compound  space group  functional  remark  result
In3Ga2P3As2  R3m  HSE06  -  calculated band gap 0.75 eV
PtSeTe  P3m1  r2SCAN+rVV10  -  density 9.830 g/cm³; mean distance to the nearest neighbour 2.606 Å; lattice constant a 3.906 Å; lattice constant c 5.135 Å; mean distance from the Pt site to its 6 nearest neighbours 2.616 Å
indium aluminum sulfide (InAlS2)  I212121  PET-OMAD-S (machine-learned potential)  without LO-TO splitting  highest zone-center phonon frequency 474 cm⁻¹
Tl2SnPbBr6  R3  DD-PBE0  -  calculated band gap 3.17 eV